Within HSE06 ΔSCF on r²SCAN+rVV10 geometries, a C atom (bonded to H and 2 C; one of 5 alike) of intact adsorbed aniline on surface of dried amorphous SiO$_2$, with exposed Si atoms under strain and 1.4 free OH per square nanometre (surface coverage 0.69 nm⁻²) (remark: its lab check passed, but had no case like this; one small patch, and a learned potential made the glass; the surface is metastable, as it has a lower form) is found to have a C 1s binding energy (referenced to the vacuum level of the adsorbate-free surface, calibrated to one measured line) of 290.72 eV.